DFT results

When N_O in low-density a-InGaZnO₄ (5.24 g/cm³) (at an O site originally bonded to Zn at 1.86 Å, Zn at 1.89 Å, In at 2.05 Å) is calculated with r2SCAN (remark: a learned potential made the glass; not checked against measurements, and a related check on crystals missed; the RPA puts such levels lower in energy; one site in one model), the transition level below conduction band (+1/-1) is 0.93 eV.

We ran r2SCAN with HSE06 band edges on C on B's site in BN (F-43m) (remark: a charge may not be stable; the host's gap may be too narrow; this method missed its lab check) and found that its transition level above valence band (+1/0) is 5.22 eV, its transition level below conduction band (+1/0) is 0.57 eV, its transition level above valence band (0/-1) is 5.26 eV and its transition level below conduction band (0/-1) is 0.53 eV.

We ran r2SCAN on the O-C pair (ON–CSi) in β-trisilicon tetranitride (charge -2, C1 symmetry, atom: the defect's O, with 2 Si as neighbours) and found that its on-site force constant (stiffest axis, with all other atoms held) is 63.4 eV/Å², its on-site force constant (middle axis, with all other atoms held) is 9.82 eV/Å² and its on-site force constant (softest axis, with all other atoms held) is 5.51 eV/Å².

We ran r2SCAN+rVV10 on tetragonal (P42/nmc) ZrO2 with Sc on 12.5% of the cation sites and compensating vacancies on 3.12% of the O sites (stress-free, one quasi-random Zr28Sc4O62 cell) (remark: not checked against measurements) and found that its mean optical permittivity is 5.02.

When polar orthorhombic (Pca21) ZrO2 with Gd on 6.25% of the cation sites and compensating vacancies on 1.56% of the O sites ((111) film at -2% biaxial strain, one quasi-random Zr30Gd2O63 cell, uniform polarization reversal through the tetragonal structure) is calculated with r2SCAN+rVV10 (remark: this method missed its lab check; the polar phase is strongly distorted; real films switch at far lower fields), the intrinsic coercive field from the path's steepest slope (forward) is 8.7 MV/cm and the intrinsic coercive field from the path's steepest slope (backward) is 5.3 MV/cm.

We ran HISS + transition-state theory with r2SCAN prefactors on oxygen vacancy in amorphous indium–gallium–zinc oxide (In:Ga:Zn atomic ratio 1:1:4) (156-atom sample no. 3) (remark: a learned potential made the glass; not checked against measurements; the highest saddle's energy is only estimated) and found that its activation energy of the defect's diffusivity (charge +2, 100 to 400 °C) is 1.65 eV and its log10 of the diffusivity's Arrhenius prefactor in cm²/s (charge +2, 100 to 400 °C) is -1.3.

When atomic chlorine adsorbed on the clean (110) facet of Mo (coverage 0.89 per nm²) is calculated with vdW-DF2, the shortest bond from adsorbate Cl to surface Mo is 2.57 Å.

We ran r2SCAN ΔSCF on a W atom occupying a Si lattice site (WSi) in 4H-carborundum (P6₃mc) (4H polytype, charge +2, on the Si site with 4 C at 1.88 to 1.89 Å, atom: Si with 4 C at 1.87 to 1.93 Å, 3.2 Å from the defect) (remark: such values missed their lab check; the frozen core may make Si's shifts 10 to 20% too large) and found that its core-level Si 2p binding-energy shift (relative to the same site in the perfect crystal) is 0.92 eV, its core-level Si 2p binding-energy shift (relative to the mean over Si's sites in the perfect crystal) is 0.94 eV, its initial-state part of the Si 2p shift (relative to the same site in the perfect crystal) is 0.97 eV and its final-state (screening) part of the Si 2p shift (relative to the same site in the perfect crystal) is -0.05 eV.

When the adsorbed product of the step Si-H* + Ir(acac)3 → Si-Ir(acac)2* + Hacac on (2×1)-reconstructed Si(100) surface with each dimer atom capped by one H (coverage 0.85 per nm²) is calculated with r2SCAN on r2SCAN+rVV10 geometries (remark: the product may have lower forms), the shift of the vacuum level by the adsorbate (relative to the adsorbate-free surface) is -1.02 eV.

When an isolated neutral Pd–Ta atom pair (lowest electronic state found, relative to the separate atoms) is calculated with scalar-relativistic LDA (remark: not checked against measurements; lacks spin-orbit coupling, which matters here), the interaction energy (1.8 Å apart) is -0.956 eV, the interaction energy (2 Å apart) is -3.668 eV and the interaction energy (2.2 Å apart) is -4.274 eV.

We ran transition-state theory on rev-vdW-DF2//r2SCAN+rVV10 on (cyclopentadienyl)tris(dimethylamido)hafnium adsorbed on a full inhibitor layer of trimethoxy(propyl)silane (bound by Si(nPr)(OMe)3 + H* → SiC5H13O2* + CH4O; 2.8 per nm²), less one molecule per cell, on amorphous SiO2 with 4.1 OH per nm² (1.45 nm² cell, gas at 10 Pa) (remark: not checked against measurements; one patch of a glass that a learned potential made; the adsorbed precursor has a lower state, perhaps behind a barrier; the slab has a lower form; with estimated vibrations) and found that its log10 of the equilibrium fractional coverage by the intact molecule, ignoring reactions (250 °C) is -7.9.

When the band of the skeletal bend at CH bonded to two C (mixed with the C-C stretch of CH bonded to two C; bend of CH bonded to two C; the highest in wavenumber of 3 such; one mode per cell) at the reacting site after the step OH* + aniline → NHPh* + H2O on HfO₂(1̄11) (monoclinic, hydroxylated, terminal OH 2.3/nm², bridging OH 2.3/nm²) (1.3 nm² cell) is calculated with rev-vdW-DF2 (remark: not checked against measurements; the product may have lower forms), the infrared intensity (per cell, field normal to the surface) is 1.9 km/mol.

We ran optB88-vdW//r2SCAN+rVV10 on the reaction Ru(cymene)(chd) → Ru(cymene)* + chd* (Ru(cymene)(chd) = (1,3-cyclohexadiene)(p-cymene)ruthenium) on bare (0001) face of ruthenium (1.01 nm² cell) (remark: r2SCAN+rVV10 missed its lab check on barriers; a higher saddle may lie on the way; crowded by its periodic images; the adsorbed molecule has a nearly broken bond) and found that its activation barrier (from the adsorbed state) is 0.68 eV.

When the gas-phase dissociative electron attachment e⁻ + SnHMe2 → SnHMe + CH3⁻ is calculated with CCSD(T)//ωB97X-D3(BJ) (remark: not checked against measurements), the thermochemical threshold energy at 0 K is 1.63 eV.

When the attack of aqueous HF on Si(SiH₃)F₂–H (molecular model of Si) with Si–H bond rupture (3 further explicit waters, etchant at 1 mol/L, associative path) is calculated with PBE0-D3(BJ)/SMD//B3LYP-D4 (remark: this method missed its lab check), the Gibbs energy of the reactant complex relative to the separated reactants (25 °C) is 25.4 kJ/mol, the Gibbs energy of the first transition state relative to the separated reactants (Si-F forms and H transfer, 25 °C) is 25.0 kJ/mol, the Gibbs energy of the intermediate relative to the separated reactants (adduct, 25 °C) is 15.1 kJ/mol, the Gibbs energy of the second transition state relative to the separated reactants (Si-H breaks and H transfer, 25 °C) is 45.9 kJ/mol and the Gibbs energy of the product complex relative to the separated reactants (25 °C) is -64.0 kJ/mol.

When the gas-phase dissociative ionization e⁻ + In(OiPr)2 → In(OiPr)⁺ + OiPr + 2 e⁻ is calculated with PBE0-D3(BJ)//ωB97X-D3(BJ) (remark: not checked against measurements), the thermochemical threshold energy at 0 K is 9.27 eV.